First-principles data

When orthorhombic Pr₂SiO₄Te is calculated with G0W0 with the Wannier-Mott model (from r2SCAN) (remark: with the binding by the Wannier-Mott model; 4f levels left out), the calculated optical gap E_opt from G_0W_0 plus the Bethe-Salpeter equation is 3.51 eV and the energy of the lowest-lying direct excitonic state at the G₀W₀+BSE level is 3.51 eV.